Calculated properties

- YBO2Se (space group Cmc21): r²SCAN volume 19.4 Å³ per atom
- NbS2H (space group R3m): r²SCAN+D3(BJ) volume 15.0 Å³ per atom
- Rb2CaMgSb2 (space group P21/m): HSE energy relative to the P-4m2 order 6.102 meV/atom
- Ba2Sr2Se3Te (space group Pmmm), -1% biaxial strain parallel to (001): HSE calculated smallest direct gap 2.562 eV, energy relative to the unstrained cell 1.719 meV/atom, mean in-plane stress, positive in tension -0.770 GPa
- LaY4LuO9 (space group Cm): SevenNet-0 (machine-learned potential) (remark: without LO-TO splitting) top optical phonon 591 cm⁻¹
- Ag2ZnGeS2Se2 (space group Fmm2): r²SCAN (remark: doubtful) hole mass (harmonic mean over directions) 0.243 m_e
- TaAl5 (space group R32): DFT-LDA energy of formation -0.20 eV per atom
- Pt3Cu4Sn (space group C2/m), on the lattice of Pt3Pd4Sn: GGA-PBEsol density of states within about 0.2 eV of the Fermi level 0.357 states/eV per atom
- MgSc2Ru (space group P4/mmm): MACE-MPA-0 (machine-learned potential) volume 20.0 Å³ per atom
- Ru4NiCu3Al8 (space group Amm2): GGA-PBEsol energy of formation -0.54 eV per atom
- HfTi2N (space group Cmmm): mBEEF density of states within about 0.2 eV of the Fermi level 0.402 states/eV per atom, mean Fermi velocity 3.844 10⁵ m/s
- ScCuO3 (space group Pbcm): r²SCAN onset of strong absorption (10 per μm) 1.730 eV, reflectance at 589 nm 40.12 %, refractive index at 589 nm 3.426, extinction coefficient at 589 nm 1.816, refractive index at 193 nm 2.204, extinction coefficient at 193 nm 0.949
- UPdZn4 (space group F-43m): vdW-DF-cx net moment 0.50 μB per atom
- Mn2CrGeS6 (space group R3), +3% uniaxial strain parallel to [0001]: HISS net moment 1.07 μB per atom
- PbMgS2 (space group P3m1), at 4 GPa: optB86b-vdW hole mass (harmonic mean over directions) 0.578 m_e
- CoFe (space group C2/m), +1.5% biaxial strain in the (001) plane: GGA-PBEsol lattice constant a 8.914 Å, lattice constant b 2.461 Å, lattice constant c 4.185 Å, density 9.513 g/cm³, mean distance to the nearest neighbour 2.372 Å, shortest distance from Co to its first shell of neighbours 2.370 Å [measured: unstrained CoFe (phase not stated): density = 8.3 g/cm³ (Permendur, nominal 50% Co)]
- Pd3Te8 (space group R-3): GGA-PBEsol volume 24.4 Å³ per atom
- Ca2NiPtO6 (space group P-3m1): CHGNet 0.3.0+D3(BJ) (machine-learned potential) (remark: without LO-TO splitting) top optical phonon 709 cm⁻¹
- KScIn2Br6 (space group R3), R3 order with 80% unlike pairs: HSE (remark: doubtful: a label or description may not fit the structure that was computed) calculated band gap 3.58 eV
- Mo2TaSe2Te4 (space group P3m1), on the lattice of Mo2VSe2Te4: DFT-LDA density of states within about 0.2 eV of the Fermi level 0.427 states/eV per atom
- CdTiSi2O7 (space group C2), on the lattice of CdZrSi2O7: GGA-PBEsol onset of strong absorption (10 per μm) 2.969 eV, reflectance at 589 nm 14.47 %, refractive index at 589 nm 2.228, extinction coefficient at 589 nm 0.000, refractive index at 193 nm 1.748, extinction coefficient at 193 nm 0.700
- Hf2Zr4CoSn2 (space group Amm2): MACE-MPA-0 (machine-learned potential) volume 21.0 Å³ per atom
- Sr3In2SnGe (space group Imm2): optB88-vdW density of states within about 0.2 eV of the Fermi level 0.287 states/eV per atom
- Gd2Ag2In (space group P4/mbm), in the unit cell of Gd2Ni2In: HSEsol density of states within about 0.2 eV of the Fermi level 0.452 states/eV per atom, spin polarisation near the Fermi level -11.16 %, largest spin moment on one atom 7.181 μB